Calculated properties

HSEsol predicts that MnBaP [P4/nmm] (remark: doubtful: it relaxed to a cell whose proportions differ from the given one's by over 8%) has a density of states within about 0.2 eV of the Fermi level of 0.171 states/eV per atom, a spin polarisation near the Fermi level of -74.51 % and a largest spin moment on one atom of 4.263 μB. DFT-PBEsol predicts that InCu2TlCl6 [R-3] (at 2 GPa) has a lowest optical phonon at the zone centre (negative if imaginary) of 26.93 cm⁻¹.